First-principles data

Task: estimate the a mean-field microkinetic model on RPBE//rev-vdW-DF2 (worse than guessing on published processes) result for thermal ALD of molybdenum films on Mo(110) from MoO2I2, with Al(CH3)3 as the second reactant (doses: 10 Pa for 2 s then 100 Pa for 10 s, with 5 s purges) (remark: this model missed its lab check; saturation is unsure, as dense layers rebuild the surface; no growth of Mo; that may be false, as this functional puts deposition too far uphill).
Answer: net Mo GPC at 200 °C 0.00 atoms/nm² and net Mo GPC at 300 °C 0.00 atoms/nm²